interstitial F at the coincidence interface of C54 TiSi2(001) with N-terminated TiN(111), one solute atom per 1.38 nm², matched at 7:19 surface cells, rotated by 4.2°, TiN strained by -3.1% and -3.6%, with a the shortest axis and c the longest; DFT (r2SCAN) (remark: this method missed its lab check; an idealized interface, with no sites tried inside the TiN; on the faces it's nearly two separate defects; the fracture surfaces are metastable; may depend strongly on the coverage; the host has moments that may be an artifact; the conductor would break within itself first); Rice-Wang change in work of separation per solute atom, solute on the TiSi₂ fracture surface (negative if embrittling): -2.79 eV; ΔW_sep/A, solute on the TiSi₂ fracture surface: -0.32 J/m^2
amorphous ternary oxide containing indium and gallium in a mole ratio of 1 to 5, O atom (bonded to 3 Ga at 1.89 to 1.98 Å), undefected host, quenched structure no. 3; HSE06 on r2SCAN geometries (remark: such values missed their lab check; a learned potential made the glass); nuclear quadrupole coupling constant C_Q of ¹⁷O: 5.23 MHz
amorphous In-Zn oxide (In:Zn = 1:5), O atom (bonded to 4 Zn at 1.96 to 2.08 Å) (the higher in coupling of 2 such), defect-free, quenched sample 5; DFT (r2SCAN) (remark: such values missed their lab check; a learned potential made the glass); nuclear quadrupole coupling constant C_Q of ¹⁷O: -2.17 MHz; electric-field-gradient (EFG) asymmetry η: 0.82
polar orthorhombic (Pca21) HfO₂ with Se on 1.56% of the anion sites, σ = 0, Hf₃₂O₆₃Se supercell; DFT (r2SCAN) (remark: not checked against measurements); unit-cell edge length a: 5.269 Å; b-axis lattice constant: 5.056 Å; c-axis lattice parameter: 5.072 Å
La,Nb-codoped polar orthorhombic HfO₂ (Pca2₁) with 6.25% La and 6.25% Nb on the cation sites, lattice-matched to the polar phase's (001) plane under 0% biaxial strain, own minimum-energy orientation, cation disorder from a single Hf₂₈La₂Nb₂O₆₄ SQS; HSE06 on r2SCAN+rVV10 geometries (remark: not checked against measurements); calculated bandgap (counting any defect levels): 4.59 eV
paratellurite (tellurium dioxide), Au interstitial defect (Auᵢ); G₀W₀@r2SCAN + r2SCAN relaxation energies (remark: a lower state may be missing; spin-orbit coupling matters here, and is left out; less sure for a partly filled d or f shell; the carriers may be the host's own; an unsure finite-size correction; a charge may not be stable; the host's gap may be too narrow; not converged with the cell's size; not checked against measurements); charge-state transition level (3+/2+) referenced to the VBM: 1.05 eV
SiO₂ on (11̄00) GaN, Si atom (bonded to 2 O at 1.61 to 1.68 Å, 1 N at 1.80 Å and 1 Si at 2.48 Å; 1.4 Å from the defect's centre; 0.8 Å into the amorphous SiO2 from the interface) at an O vacancy (charge 0; 1.4 Å into the amorphous SiO2 from the interface) in a stack; HSE06 ΔSCF (remark: atoms' shifts narrowly missed their lab check; one small model of the interface; the frozen core made Si's shifts 12% too large in test molecules); Si 2p XPS peak shift toward higher binding energy from the average position inside the amorphous SiO₂ before the defect is introduced: -1.29 eV
amorphous ternary oxide containing indium and gallium in a mole ratio of 1 to 1, O atom (bonded to 1 In and 2 Ga; to 2 In and 2 Ga without the defect; 3.06 Å from the defect) at interstitial H (charge +1; as a hydroxyl; nearest metals In at 2.5 Å, Ga at 2.7 Å, In at 2.7 Å, In at 2.8 Å and Ga at 2.9 Å); DFT (r2SCAN) (remark: not checked against measurements; a learned potential made the glass; without the cell's charged background, about 0.2 eV higher per unit of positive charge; with the core hole its sign may differ); initial-state O 1s core-level shift (CLS) from the mean O binding energy in the defect-free film: 0.29 eV; initial-state O 1s core-level shift (CLS) from the same atom's binding energy in the pristine structure: 0.01 eV
tetragonal P42/nmc Hf₀.₇₅Zr₀.₂₅O₂ with Al substituting 6.25% of the cation sites and charge-compensating vacancies on 1.56% of the O sites, 0 GPa, Hf₂₃Zr₇Al₂O₆₃ quasirandom supercell, single configuration; DFT (r2SCAN) (remark: not checked against measurements; the tetragonal cell is distorted, and is tetragonal only on average); smallest of the three pseudocubic lattice parameters: 5.062 Å; intermediate pseudocubic lattice parameter: 5.066 Å; maximum pseudocubic lattice parameter: 5.193 Å
α-alumina (R3̄c), complex formed by C replacing O and Ga replacing Al (C_O–Ga_Al), charge +3, spin 1/2, about C1 symmetry, nucleus: Ga with 5 O at 1.91 to 2.05 Å and 1 C at 2.12 Å, part of the defect, 2.12 Å from the atom with the most spin; hybrid DFT (HSE06) (remark: the isotropic part lacks core polarization); gallium-69 contact hyperfine constant: 96.8 MHz; b(⁶⁹Ga) (axial hf term, A∥ = a + 2b): 19.0 MHz
a shorted capacitor of polar (Pca21) Hf0.5Zr0.5O2 (001) between Ti-ended TiN(111) electrodes, 8 cation planes thick, ordered alloy, rock-salt TiN strained to fit the film, abrupt single-domain model, polarization counted from cubic fluorite, with W in place of the metal of the electrode's first plane at its top interface, at the bottom electrode; PBEsol with a finer k-mesh on r2SCAN+rVV10 geometries (remark: the same calculation in r2SCAN+rVV10 missed its lab check; includes any change in the interface's bonding); change in electron Schottky barrier height on polarization reversal (P away from minus toward the electrode): 0.49 eV
GaAlSb2 (P-4m2), interstitial H, an ordered alloy; r2SCAN+rVV10 with HSE06 band edges (remark: a lower state may be missing; spin-orbit coupling matters here, and is left out); charge-state transition level (+/−) referenced to the VBM: 0.48 eV; charge-state transition level (+/−) under the CBM: 0.61 eV
(111) face of bare platinum, ordered monolayer of the amine C12H27N (R-NH2 → RNH2*, R = dodecyl), areal density 5 nm⁻², 1-molecule supercell; BEEF-vdW on rev-vdW-DF2 geometries (remark: not checked against measurements); energy change per molecule on reaction of the gas with the uncoated surface (negative if energy is released): -1.09 eV; work function Φ of the uncoated substrate: 5.92 eV
amorphous ternary oxide containing gallium and zinc in a mole ratio of 1 to 2, Zn atom (bonded to 4 O; 2.69 Å from the defect) at interstitial H (charge +1; as a hydroxyl; nearest metals Ga at 2.5 Å, Zn at 2.6 Å, Zn at 2.7 Å, Ga at 2.8 Å and Zn at 3.0 Å); HSE06 on r2SCAN geometries (remark: such values missed their lab check; a learned potential made the glass; includes a lasting rearrangement of the glass); nuclear quadrupole coupling constant C_Q of ⁶⁷Zn: 19.0 MHz
pristine GaN (101̄0) facet, O atom (bonded to C, and to Ga of the surface) of intact adsorbed hexafluoroacetylacetone (enol), at a coverage of 1.01/nm²; r2SCAN on r2SCAN+rVV10 geometries (remark: at best metastable, as a reacted form is lower); atoms-in-molecules (AIM) charge on O in the ground state: -1.21 e; Bader atomic charge q(O) in the core-hole final state, hole charge counted: -0.72 e; change in adsorbate Bader electron population from the ground state to the core-hole state (overestimates electron transfer): 0.31
B-doped silica glass with B/Si = 4/15 (simulated as Si₃₀B₈O₇₂), one triplet O2 molecule; r2SCAN+rVV10 (remark: not checked against measurements; the glass is a bond-switching model; the search can miss sites where the gas takes an electron or reacts); median permeation barrier over 5 cells (highest point on the lowest-barrier path through the glass, relative to the free gas): 0.48 eV; gas permeation activation barrier with zero-point vibrational energy (free gas to the highest point on the easiest path through the amorphous matrix, median for 5 cells): 0.52 eV; diffusion energy barrier ΔE_diff (top of the easiest pathway through the glass, with the lowest-energy site as zero), median value for 5 cells: 0.77 eV; activation energy for diffusion with ZPE correction (peak of the most favourable route through the glass, measured from the lowest-energy site, median across 5 cells): 0.80 eV